First-principles data

## selenium trioxide (SeO$_3$) in P2$_1$/c, #14
optPBE-vdW results
calculated lowest direct bandgap: 2.354 eV

## stannite copper zinc silicon selenide
HSE03 results
calculated lowest direct bandgap: 1.382 eV
lab value: Cu2ZnSiSe4 (wurtz-stannite, Pmn21): smallest direct gap = 2.35 eV (300 K)